## kyawthuite (BiSbO$_4$) (C2/c), (301) face, outermost layer BiSbO$_4$, subsurface BiSbO$_4$, from the bulk band edges
r²SCAN results
EA: 4.6 eV

## hexagonal La2O3 (P-3m1), (10-10) surface, ending in half a plane of O over LaO, from the bulk band edges
HSE results
EA: 0.3 eV
observed: La2O3 (P-3m1): electron affinity = 1.9 eV

## layered perovskite NaYTiO$_4$ (011) surface (Pbcm), outermost layer 2 O, subsurface Na$_2$Y$_2$Ti$_2$O$_4$, from the bulk band edges
HSE results
EA: 1.8 eV

## ordered In$_{0.125}$Ga$_{0.875}$N (021) surface (Cm), outermost layer Ga$_4$N$_3$, subsurface N, from the bulk band edges
HSE results
EA: 3.7 eV

## SrGe$_2$O$_5$ (110) surface (P$\bar{1}$), outermost layer 2 O, subsurface O, from the bulk band edges
r²SCAN results
EA: 3.7 eV

## SrCa(O2)2 (C2/m), (001) surface, ending in O over Sr, from the bulk band edges
HSE results
EA: 0.7 eV

## manganese tin fluoride MnSnF$_6$ (R$\bar{3}$), (10$\bar{1}$4) face, outermost layer F, subsurface F, from the bulk band edges
r²SCAN+U results
EA: 5.1 eV

## HgCd3Te4 (P-4m2), (100) surface, ending in Cd2Te2 over HgCdTe2, from the bulk band edges
HSE results
EA: 4.5 eV

## palmierite-type Ba$_3$(PO$_4$)$_2$ (01$\bar{1}$5) surface, outermost layer 3 O, subsurface O, from the bulk band edges
HSE results
EA: 0.2 eV

## double perovskite La2ZnIrO6(11-3) surface, O termination above 3 O, from the bulk band edges
HSE results
EA: 4.1 eV

## BeP2 (P41212), (111) surface, ending in half a plane of Be over BeP, from the bulk band edges
r²SCAN results
EA: 4.2 eV

## Al2(SeO3)3 (P63/m), (10-11) surface, ending in half a plane of O over Se, from the bulk band edges
r²SCAN results
EA: 2.1 eV

## α-Sr2V2O7 (P-1), (100) surface, ending in 2 O over O, from the bulk band edges
r²SCAN results
EA: 4.0 eV

## strontium molybdenum nitride Sr$_3$MoN$_4$ (C2/c), (110) face, outermost layer half a plane of N, subsurface N, from the bulk band edges
HSE results
EA: 2.0 eV

## (101)-oriented LiCaUF8 surface (I-4), top layer F, then F and CaF, from the bulk band edges
r²SCAN+U results
EA: 5.4 eV

## rubidium hafnium fluoride Rb$_2$HfF$_6$ (P$\bar{3}$m1), (10$\bar{1}$0) face, outermost layer Rb, subsurface F, from the bulk band edges
HSE results
EA: -0.5 eV